Relaxed structures from a DFT study of Co on B's site in free-standing monolayer h-BN

They can include metastable forms and reference structures, such as a clean host or a free molecule. Learned potentials proposed many of the starting structures, and made any amorphous part.

A slab (B80CoN81, net moment 2 μB), relaxed in HSE06:
162
Lattice="22.4557 0 0 -11.2278 19.4472 0 0 0 16" pbc="T T F"
N -3.744 7.927 7.118
N -1.247 7.928 7.148
N 13.721 7.921 7.148
N 16.216 7.922 7.12
B -4.992 8.644 7.101
B -2.495 8.646 7.109
B 0.001 8.646 7.145
B 14.969 8.642 7.125
N -4.99 10.084 7.079
N -2.494 10.086 7.077
N 0.002 10.086 7.107
N 14.969 10.082 7.118
B -6.238 10.802 7.101
B -3.742 10.805 7.073
B -1.245 10.806 7.084
B 1.25 10.806 7.123
N -6.235 12.241 7.118
N -3.74 12.245 7.078
N -1.245 12.247 7.082
N 1.251 12.247 7.119
B -4.988 12.964 7.111
B -2.493 12.966 7.087
B 0.003 12.967 7.105
N -2.492 14.407 7.112
N 0.004 14.408 7.123
B -1.245 15.127 7.13
B 9.979 0 7.229
B 12.476 0.001 7.229
N 9.976 1.44 7.247
N 12.475 1.441 7.235
B 11.225 2.16 7.235
N 11.224 3.6 7.229
N 13.721 3.601 7.23
B 9.975 4.319 7.243
B 12.472 4.32 7.214
B 14.969 4.322 7.232
N -2.501 5.775 7.248
N 9.976 5.76 7.226
N 12.472 5.76 7.192
N 14.968 5.761 7.184
N 17.463 5.763 7.207
B -3.747 6.489 7.186
B -1.249 6.49 7.232
B 8.728 6.479 7.239
B 11.224 6.48 7.199
B 13.72 6.481 7.171
B 16.216 6.482 7.166
N 1.249 7.926 7.191
N 3.743 7.923 7.225
N 6.236 7.92 7.236
N 8.73 7.92 7.221
N 11.225 7.92 7.187
B 2.497 8.645 7.187
B 4.99 8.643 7.217
B 7.483 8.641 7.224
B 9.978 8.64 7.206
B 12.473 8.641 7.167
N 2.498 10.086 7.152
N 4.991 10.084 7.196
N 7.485 10.082 7.222
N 9.979 10.081 7.219
N 12.474 10.081 7.178
B 3.745 10.806 7.172
B 6.239 10.804 7.216
B 8.733 10.803 7.239
B 11.227 10.801 7.222
B 13.722 10.802 7.161
N 3.746 12.247 7.175
N 6.24 12.245 7.236
N 13.723 12.241 7.201
B -7.482 12.957 7.183
B 2.499 12.967 7.154
B 4.993 12.967 7.221
N -7.477 14.393 7.247
N -4.987 14.404 7.152
N 2.5 14.408 7.173
B -6.233 15.121 7.235
B -3.74 15.126 7.151
B 1.251 15.128 7.158
B 3.747 15.128 7.229
N -3.74 16.566 7.2
N -1.245 16.568 7.162
N 1.251 16.568 7.184
B -2.493 17.287 7.197
B 0.002 17.288 7.183
B 2.499 17.288 7.23
N -2.495 18.727 7.237
N 0.001 18.728 7.209
N 2.497 18.729 7.248
B 7.484 -0.001 7.302
B 14.972 0.002 7.302
N 7.478 1.439 7.332
N 14.972 1.442 7.297
B 8.726 2.159 7.285
B 13.723 2.161 7.252
B 16.219 2.164 7.346
N 8.727 3.599 7.281
N 16.216 3.603 7.292
B 7.479 4.318 7.312
B 17.463 4.324 7.299
N -0.001 5.774 7.315
N 2.495 5.767 7.336
N 4.985 5.757 7.324
N 7.481 5.758 7.277
B 1.248 6.488 7.278
B 3.741 6.483 7.293
B 6.233 6.478 7.277
N 8.734 12.244 7.283
N 11.228 12.241 7.28
B 7.487 12.964 7.29
B 9.983 12.963 7.333
B 12.476 12.96 7.29
N 4.995 14.408 7.256
B 6.241 15.127 7.336
N -6.23 16.56 7.318
N 3.747 16.569 7.261
B -4.986 17.285 7.285
B 4.994 17.289 7.342
N -4.988 18.725 7.345
B 6.227 2.157 7.41
N 6.231 3.598 7.384
N 18.708 3.608 7.412
B -2.507 4.344 7.389
B 4.981 4.315 7.407
N 7.487 14.404 7.356
N 9.984 14.4 7.448
N 12.479 14.396 7.403
B -8.72 15.104 7.384
N 6.242 16.568 7.399
N 4.991 18.73 7.365
B 17.461 0.005 7.474
N 4.98 1.437 7.519
N 17.465 1.446 7.46
B 18.712 2.17 7.548
N -1.266 3.645 7.537
N 3.735 3.596 7.517
B -0.004 4.343 7.487
B 2.494 4.331 7.477
B 8.734 15.117 7.465
B 11.234 15.117 7.536
N -8.706 16.528 7.531
B -7.471 17.273 7.486
B 7.485 17.286 7.541
B -6.232 19.442 7.481
B 3.725 2.152 7.634
N 1.248 3.629 7.594
N 8.729 16.552 7.599
N -7.465 18.715 7.594
N 7.474 18.73 7.605
B 19.929 0.012 7.845
N 19.951 1.462 7.786
N 11.24 16.543 7.774
B -9.927 17.224 7.838
B 9.974 17.248 7.838
N 2.482 1.435 7.869
B -1.27 2.242 7.853
B 1.238 2.215 7.908
B -8.695 19.416 7.899
N -0.039 1.658 8.235
N -9.821 18.586 8.212
N 9.851 18.648 8.153
Co 0.005 -0.001 8.927

A slab (B80CoN81, charge -1, net moment 1 μB), relaxed in HSE06:
162
Lattice="22.4557 0 0 -11.2278 19.4472 0 0 0 16" pbc="T T F"
B -0.001 8.643 7.042
B 2.494 8.643 7.027
B 4.99 8.643 7.046
N -2.497 10.085 7.039
N -0.002 10.086 6.997
N 2.494 10.085 6.986
N 4.99 10.084 7.015
B -1.249 10.805 7.009
B 1.246 10.805 6.981
B 3.742 10.804 6.993
B 6.238 10.804 7.047
N -1.25 12.246 7
N 1.246 12.246 6.973
N 3.741 12.245 6.99
B -2.498 12.967 7.035
B -0.002 12.966 6.99
B 2.494 12.966 6.987
B 4.99 12.966 7.034
N -0.002 14.407 7.007
N 2.493 14.406 7.008
B -1.251 15.128 7.042
B 1.247 15.127 7.02
B 9.979 -0.001 7.147
B 12.478 -0.001 7.146
B 3.743 6.484 7.134
B 6.235 6.479 7.133
B 8.732 6.48 7.143
N -3.742 7.923 7.128
N -1.248 7.926 7.086
N 1.247 7.926 7.056
N 3.744 7.926 7.053
N 6.238 7.921 7.08
N 8.734 7.921 7.119
B -4.988 8.641 7.127
B -2.495 8.642 7.081
B 7.485 8.642 7.089
B 9.982 8.643 7.139
N -4.99 10.083 7.098
N 7.486 10.083 7.078
N 9.981 10.083 7.149
B -6.238 10.805 7.129
B -3.744 10.805 7.063
B 8.734 10.807 7.128
N -6.238 12.244 7.142
N -3.745 12.246 7.061
N 6.236 12.242 7.057
B -4.993 12.968 7.114
B 7.484 12.963 7.135
N -4.992 14.407 7.145
N -2.498 14.407 7.054
N 4.988 14.404 7.068
B -3.747 15.129 7.115
B 3.743 15.127 7.057
N -1.25 16.567 7.073
N 1.246 16.567 7.056
N 3.741 16.566 7.105
B -2.5 17.288 7.126
B -0.001 17.287 7.08
B 2.497 17.287 7.1
N 0 18.727 7.117
N 2.496 18.727 7.148
B 7.48 -0.001 7.228
N 7.482 1.441 7.244
N 9.98 1.44 7.171
N 12.48 1.439 7.178
B 8.728 2.158 7.201
B 11.23 2.158 7.176
B 13.733 2.157 7.224
N 8.733 3.6 7.193
N 11.231 3.599 7.183
N 13.729 3.598 7.229
B 7.481 4.318 7.204
B 9.981 4.319 7.177
B 12.481 4.318 7.197
N 0.001 5.773 7.233
N 2.5 5.773 7.189
N 4.99 5.761 7.172
N 7.486 5.761 7.158
N 9.982 5.76 7.161
N 12.479 5.759 7.185
N 14.976 5.758 7.223
B -3.738 6.479 7.208
B -1.246 6.482 7.186
B 1.247 6.484 7.154
B 11.231 6.48 7.165
B 13.729 6.479 7.191
B 16.226 6.475 7.211
N 11.23 7.921 7.156
N 13.726 7.92 7.171
N 16.221 7.919 7.161
B 12.478 8.643 7.166
B 14.974 8.641 7.159
N 12.477 10.083 7.178
N 14.971 10.083 7.152
B 11.229 10.807 7.191
B 13.723 10.807 7.183
N 8.733 12.244 7.167
N 13.722 12.245 7.225
B -7.487 12.968 7.211
N 7.478 14.395 7.194
B -6.242 15.13 7.24
B 6.237 15.125 7.166
N -3.745 16.567 7.152
N 6.231 16.56 7.248
B -4.997 17.288 7.247
B 4.992 17.286 7.204
N -2.496 18.727 7.159
B 3.748 19.445 7.226
N 14.979 1.438 7.268
B 6.226 2.158 7.314
N 6.237 3.601 7.269
N 16.226 3.597 7.334
B 4.983 4.317 7.278
B 14.981 4.315 7.26
N -2.495 5.767 7.25
N 17.472 5.756 7.254
N 11.228 12.243 7.254
B 9.981 12.971 7.267
B 12.473 12.973 7.296
N -7.485 14.402 7.273
N -6.239 16.566 7.306
N -4.989 18.728 7.287
N 4.988 18.724 7.269
B 4.987 -0.001 7.425
N 4.987 1.443 7.435
B 16.237 2.153 7.359
N 3.744 3.606 7.402
B -2.488 4.326 7.418
B 0.003 4.336 7.438
B 2.498 4.335 7.359
B 17.482 4.31 7.353
N 9.977 14.4 7.39
N 12.473 14.403 7.418
B -8.733 15.126 7.411
B 8.723 15.115 7.357
B 7.478 17.278 7.445
B 6.24 19.44 7.43
N 17.477 1.436 7.479
N 1.264 3.646 7.514
N 18.722 3.595 7.473
B 11.223 15.138 7.539
N 8.705 16.53 7.512
B -7.489 17.288 7.478
B 18.746 2.143 7.616
B 3.725 2.158 7.556
N -1.251 3.634 7.551
N -8.723 16.547 7.55
N -7.468 18.727 7.559
N 7.461 18.715 7.559
N 2.502 1.459 7.831
N 11.218 16.545 7.811
N 19.973 1.437 7.892
B 1.249 2.242 7.919
B 9.92 17.242 7.896
B -9.957 17.27 7.865
B -8.713 19.433 7.876
B 8.702 19.399 7.941
B -1.221 2.223 7.953
N -9.842 18.64 8.188
N 9.783 18.573 8.314
N 0.029 1.711 8.356
Co 11.227 19.443 9.027

A slab (B80CoN81, charge +1, net moment 1 μB), relaxed in rev-vdW-DF2:
162
Lattice="22.5838 0 0 -11.2919 19.5581 0 0 0 16" pbc="T T F"
N 11.292 3.622 7.249
N -1.255 12.314 7.237
N 1.255 12.314 7.24
B -2.509 13.039 7.243
B 0 13.038 7.234
B 2.509 13.039 7.248
N -2.51 14.488 7.245
N 0 14.488 7.231
N 2.51 14.488 7.25
B -1.255 15.213 7.237
B 1.255 15.213 7.239
N -1.255 16.662 7.241
N 1.255 16.662 7.242
B 0 17.385 7.239
N 0 18.835 7.243
B 7.532 0.001 7.311
B 10.038 0.002 7.253
B 12.546 0.002 7.253
B 15.052 0.001 7.311
N 7.527 1.45 7.313
N 10.037 1.45 7.255
N 12.547 1.45 7.254
N 15.057 1.45 7.311
B 8.784 2.175 7.278
B 11.292 2.174 7.25
B 13.8 2.175 7.275
N 6.274 3.623 7.346
N 8.782 3.622 7.274
N 13.802 3.622 7.27
N 16.31 3.623 7.34
B 7.53 4.347 7.298
B 10.037 4.347 7.256
B 12.547 4.347 7.254
B 15.054 4.347 7.292
N 5.02 5.796 7.336
N 7.528 5.795 7.283
N 10.037 5.795 7.255
N 12.547 5.795 7.252
N 15.056 5.795 7.277
N 17.565 5.796 7.329
B -3.767 6.523 7.335
B 3.768 6.523 7.341
B 6.275 6.521 7.296
B 8.784 6.519 7.265
B 11.292 6.518 7.253
B 13.8 6.519 7.261
B 16.309 6.521 7.289
N -3.765 7.969 7.293
N -1.255 7.969 7.317
N 1.255 7.969 7.32
N 3.765 7.969 7.299
N 6.274 7.968 7.278
N 8.783 7.967 7.266
N 11.292 7.967 7.262
N 13.801 7.967 7.261
N 16.31 7.968 7.271
B -5.02 8.693 7.272
B -2.51 8.695 7.287
B 0 8.694 7.299
B 2.511 8.695 7.292
B 5.021 8.693 7.28
B 7.529 8.691 7.272
B 10.037 8.691 7.272
B 12.547 8.691 7.269
B 15.055 8.691 7.266
N -5.019 10.141 7.261
N -2.51 10.141 7.259
N 0 10.141 7.263
N 2.51 10.141 7.264
N 5.019 10.141 7.268
N 7.528 10.14 7.281
N 10.038 10.14 7.295
N 12.546 10.14 7.293
N 15.055 10.14 7.275
B -6.273 10.864 7.272
B -3.764 10.865 7.255
B -1.255 10.866 7.251
B 1.256 10.866 7.254
B 3.765 10.865 7.262
B 6.273 10.864 7.279
B 8.783 10.863 7.305
B 11.292 10.861 7.317
B 13.801 10.863 7.3
N -6.273 12.313 7.288
N -3.764 12.314 7.252
N 3.764 12.314 7.259
N 6.273 12.313 7.295
N 8.783 12.312 7.346
N 13.801 12.312 7.341
B -5.018 13.037 7.277
B 5.019 13.037 7.284
B 7.526 13.032 7.34
B 15.057 13.032 7.334
N -5.019 14.487 7.296
N 5.019 14.487 7.303
B -3.763 15.211 7.275
B 3.763 15.211 7.28
N -3.764 16.661 7.288
N 3.764 16.661 7.291
B -5.015 17.385 7.345
B -2.508 17.386 7.264
B 2.508 17.386 7.266
B 5.015 17.385 7.348
N -2.509 18.835 7.27
N 2.509 18.835 7.27
B 5.032 0.004 7.447
B 17.552 0.004 7.446
N 5.019 1.451 7.447
N 17.565 1.451 7.444
B 6.276 2.177 7.365
B 16.308 2.176 7.361
B 5.023 4.35 7.38
B 17.561 4.35 7.374
N -2.511 5.8 7.392
N 0 5.8 7.436
N 2.512 5.8 7.397
B -1.258 6.526 7.381
B 1.258 6.526 7.384
N 11.292 12.312 7.373
B 10.037 13.032 7.4
B 12.547 13.032 7.398
N -7.525 14.482 7.383
N 7.525 14.482 7.389
B -6.27 15.207 7.357
B 6.27 15.207 7.363
N -6.271 16.659 7.395
N 6.271 16.659 7.4
N -5.016 18.835 7.36
N 5.016 18.834 7.361
B 3.771 2.179 7.532
B 18.813 2.18 7.529
N 3.766 3.625 7.469
N 18.818 3.625 7.464
B -2.518 4.359 7.482
B 2.518 4.359 7.486
N 10.037 14.482 7.49
N 12.547 14.482 7.488
B 8.776 15.195 7.485
B 13.807 15.196 7.481
B -7.517 17.376 7.51
B 7.517 17.376 7.513
N -7.514 18.831 7.545
N 7.515 18.831 7.544
N -1.261 3.641 7.602
N 1.261 3.641 7.605
B 0 4.363 7.557
B 11.292 15.197 7.569
N -8.769 16.643 7.581
N 8.769 16.643 7.584
B 2.548 0.008 7.731
B 20.036 0.009 7.728
N 2.515 1.457 7.7
N 20.069 1.457 7.699
N 11.292 16.649 7.743
B 1.279 2.21 7.792
B 21.305 2.211 7.791
B -10.014 17.342 7.782
B 10.014 17.342 7.78
N -9.918 18.768 8.01
N 9.92 18.769 8.006
N -0.001 1.587 8.095
Co 11.291 19.53 8.769

A slab (B80CoN81), relaxed in rev-vdW-DF2:
162
Lattice="22.5838 0 0 -11.2919 19.5581 0 0 0 16" pbc="T T F"
B 10.038 0 7.25
B 12.546 0 7.249
B -5.019 8.693 7.246
B -2.51 8.693 7.245
B 0 8.693 7.246
B 2.51 8.693 7.244
B 5.019 8.693 7.244
B 7.528 8.692 7.249
N -5.019 10.141 7.232
N -2.51 10.141 7.219
N 0 10.142 7.214
N 2.509 10.141 7.217
N 5.019 10.141 7.23
B -6.273 10.865 7.247
B -3.764 10.865 7.221
B -1.255 10.866 7.209
B 1.255 10.866 7.208
B 3.764 10.865 7.219
B 6.273 10.865 7.244
N -3.764 12.314 7.22
N -1.255 12.314 7.2
N 1.255 12.314 7.199
N 3.764 12.314 7.218
B -5.018 13.038 7.248
B -2.509 13.039 7.21
B 0 13.039 7.198
B 2.509 13.039 7.209
B 5.018 13.038 7.245
N -2.509 14.487 7.218
N 0 14.488 7.201
N 2.509 14.487 7.216
B -1.254 15.212 7.212
B 1.255 15.212 7.211
B 3.763 15.211 7.249
N -1.254 16.661 7.222
N 1.254 16.661 7.221
B -2.509 17.385 7.25
B 0 17.385 7.224
B 2.509 17.385 7.248
N 0 18.834 7.235
B 7.53 0 7.309
B 15.054 0 7.308
N 7.528 1.449 7.316
N 10.037 1.449 7.257
N 12.547 1.449 7.257
N 15.056 1.449 7.315
B 8.782 2.173 7.281
B 11.292 2.173 7.254
B 13.802 2.173 7.28
N 6.274 3.622 7.347
N 8.782 3.622 7.277
N 11.292 3.622 7.255
N 13.801 3.622 7.277
N 16.31 3.622 7.346
B 7.528 4.346 7.297
B 10.037 4.346 7.26
B 12.547 4.346 7.26
B 15.056 4.346 7.297
N 5.019 5.795 7.313
N 7.528 5.795 7.275
N 10.037 5.795 7.254
N 12.547 5.795 7.254
N 15.056 5.795 7.276
N 17.565 5.795 7.313
B -3.765 6.521 7.305
B -1.255 6.522 7.329
B 1.255 6.522 7.329
B 3.765 6.521 7.304
B 6.273 6.519 7.277
B 8.783 6.519 7.258
B 11.292 6.519 7.252
B 13.801 6.519 7.259
B 16.311 6.519 7.278
N -3.765 7.969 7.259
N -1.255 7.969 7.266
N 1.255 7.969 7.265
N 3.765 7.969 7.257
N 6.273 7.968 7.252
N 8.783 7.968 7.252
N 11.292 7.968 7.253
N 13.801 7.968 7.253
N 16.31 7.968 7.254
B 10.037 8.693 7.257
B 12.546 8.693 7.258
B 15.056 8.692 7.251
N 7.528 10.141 7.252
N 10.037 10.141 7.274
N 12.546 10.141 7.275
N 15.055 10.141 7.254
B 8.783 10.866 7.277
B 11.292 10.866 7.296
B 13.801 10.866 7.279
N -6.273 12.313 7.261
N 6.273 12.313 7.258
N 8.783 12.314 7.313
N 11.292 12.314 7.345
N 13.801 12.314 7.314
B -7.527 13.037 7.307
B 7.527 13.037 7.305
N -5.018 14.487 7.27
N 5.018 14.487 7.267
B -6.271 15.21 7.333
B -3.763 15.211 7.251
B 6.271 15.21 7.331
N -3.763 16.66 7.27
N 3.763 16.66 7.268
B -5.016 17.384 7.334
B 5.016 17.384 7.332
N -2.508 18.834 7.263
N 2.508 18.834 7.262
B 6.273 2.174 7.372
B 16.311 2.174 7.371
B 5.019 4.346 7.37
B 17.565 4.346 7.37
N -2.511 5.799 7.352
N 0 5.8 7.377
N 2.511 5.799 7.351
B 10.038 13.039 7.369
B 12.546 13.039 7.37
N -7.525 14.484 7.355
N 7.525 14.484 7.352
N -6.268 16.658 7.381
N 6.269 16.658 7.378
N -5.014 18.833 7.356
N 5.014 18.833 7.354
B 5.028 0 7.455
B 17.555 0 7.453
N 5.021 1.45 7.46
N 17.563 1.45 7.459
B 3.766 2.174 7.546
B 18.818 2.174 7.545
N 3.766 3.623 7.459
N 18.818 3.623 7.458
B -2.514 4.355 7.452
B 0 4.357 7.503
B 2.514 4.354 7.452
N 10.037 14.485 7.458
N 12.547 14.485 7.459
B -8.778 15.203 7.454
B 8.778 15.203 7.453
B 11.292 15.21 7.545
B -7.518 17.379 7.506
B 7.518 17.379 7.504
N -1.261 3.641 7.559
N 1.26 3.641 7.559
N -8.769 16.646 7.561
N 8.769 16.646 7.56
N -7.508 18.829 7.562
N 7.508 18.829 7.56
N 2.518 1.454 7.727
N 20.066 1.454 7.726
N 11.292 16.651 7.727
B -1.27 2.206 7.776
B 1.27 2.206 7.777
B -10.017 17.356 7.778
B 10.016 17.356 7.777
B -8.747 19.555 7.778
B 8.747 19.555 7.777
N 0 1.589 8.053
N -9.916 18.764 8.054
N 9.916 18.764 8.053
Co 0 0 8.802

A slab (B80CoN81, charge -1, net moment 3 μB), relaxed in rev-vdW-DF2:
162
Lattice="22.5838 0 0 -11.2919 19.5581 0 0 0 16" pbc="T T F"
N -1.256 12.315 6.949
N 1.254 12.315 6.943
B -0.001 13.039 6.943
B -2.509 8.69 7.045
B 0 8.69 7.029
B 2.509 8.691 7.036
N -5.019 10.141 7.048
N -2.51 10.141 6.995
N -0.001 10.141 6.973
N 2.509 10.141 6.985
N 5.019 10.141 7.033
B -3.765 10.866 7.011
B -1.255 10.865 6.968
B 1.254 10.865 6.963
B 3.764 10.865 6.997
N -3.765 12.315 7.002
N 3.764 12.314 6.985
B -2.511 13.04 6.976
B 2.51 13.039 6.963
B 5.02 13.04 7.036
N -2.511 14.488 6.988
N -0.001 14.488 6.95
N 2.509 14.488 6.974
B -3.767 15.214 7.05
B -1.257 15.213 6.977
B 1.255 15.213 6.969
B 3.766 15.213 7.03
N -1.256 16.661 7.004
N 1.254 16.661 6.997
B 0 17.386 7.013
B 2.511 17.385 7.047
B 10.036 0 7.085
B 12.549 -0.001 7.082
N 10.037 1.449 7.117
N 12.549 1.448 7.116
B 11.293 2.171 7.122
N 11.293 3.621 7.139
B 10.037 4.344 7.15
N 10.038 5.794 7.147
N 12.549 5.794 7.149
B 8.781 6.518 7.145
B 11.293 6.518 7.145
N -3.764 7.968 7.086
N -1.255 7.969 7.066
N 1.255 7.97 7.061
N 3.765 7.969 7.074
N 6.273 7.967 7.102
N 8.783 7.968 7.131
N 11.293 7.968 7.146
N 13.803 7.967 7.138
N 16.312 7.966 7.114
B -5.017 8.691 7.08
B 5.018 8.692 7.067
B 7.527 8.693 7.109
B 10.038 8.694 7.144
B 12.548 8.694 7.148
B 15.058 8.692 7.12
N 7.529 10.142 7.102
N 15.056 10.142 7.115
B -6.273 10.867 7.083
B 6.274 10.866 7.067
N -6.273 12.314 7.094
N 6.273 12.313 7.074
B -5.021 13.041 7.057
N -5.02 14.488 7.085
N 5.017 14.487 7.062
N -3.765 16.661 7.086
N 3.763 16.66 7.067
B -2.512 17.386 7.059
N -2.509 18.834 7.097
N 0 18.834 7.05
N 2.509 18.834 7.088
B 7.526 -0.001 7.178
N 7.525 1.449 7.207
N 15.062 1.447 7.207
B 8.778 2.171 7.163
B 13.809 2.17 7.163
N 8.782 3.621 7.17
N 13.805 3.62 7.173
B 7.523 4.343 7.198
B 12.551 4.344 7.152
B 15.064 4.341 7.205
N -2.51 5.8 7.225
N 0.001 5.803 7.239
N 2.512 5.803 7.215
N 5.018 5.793 7.193
N 7.527 5.794 7.164
N 15.059 5.793 7.172
N 17.569 5.791 7.206
B -3.76 6.517 7.169
B -1.253 6.518 7.173
B 1.254 6.519 7.168
B 3.763 6.519 7.157
B 6.27 6.516 7.151
B 13.805 6.517 7.151
B 16.317 6.514 7.162
N 10.038 10.142 7.163
N 12.547 10.142 7.168
B 8.784 10.87 7.15
B 11.292 10.871 7.197
B 13.801 10.871 7.16
N 8.783 12.316 7.193
N 13.8 12.317 7.205
B -7.529 13.041 7.176
B 7.527 13.04 7.157
N -7.525 14.483 7.236
N 7.523 14.481 7.215
B -6.276 15.214 7.191
B 6.273 15.213 7.168
N 6.267 16.656 7.24
B -5.022 17.386 7.191
B 5.02 17.384 7.174
N -5.013 18.834 7.238
N 5.014 18.832 7.226
B 3.768 19.556 7.171
B 6.263 2.17 7.297
B 16.325 2.167 7.303
N 6.272 3.622 7.267
N 16.315 3.619 7.276
B 5.01 4.34 7.29
B 17.578 4.336 7.303
N 11.292 12.315 7.265
B 10.038 13.049 7.289
B 12.544 13.049 7.295
N -6.271 16.659 7.259
B 5.023 -0.002 7.394
N 17.57 1.447 7.431
N 5.018 1.45 7.421
N 3.764 3.624 7.417
N 18.824 3.619 7.431
B -2.506 4.352 7.393
B 0.001 4.357 7.444
B 2.51 4.356 7.382
N 10.036 14.486 7.416
N 12.545 14.488 7.42
B -8.779 15.209 7.393
B 8.775 15.207 7.382
B 7.519 17.378 7.444
B 6.27 19.552 7.394
N -1.263 3.654 7.544
N 1.268 3.658 7.535
N -8.766 16.637 7.538
N 8.758 16.631 7.535
B -7.525 17.383 7.451
N -7.499 18.831 7.538
N 7.496 18.824 7.544
B 3.747 2.166 7.559
B 18.843 2.16 7.575
B 11.289 15.229 7.558
N 2.519 1.459 7.839
N 11.288 16.647 7.839
N 20.072 1.45 7.86
B -1.244 2.233 7.932
B 1.253 2.239 7.922
B -9.997 17.36 7.893
B 9.98 17.354 7.922
B -8.741 19.536 7.894
B 8.736 19.519 7.932
N -9.855 18.728 8.247
N 0.009 1.702 8.327
N 9.823 18.699 8.326
Co 0.001 -0.001 9.057
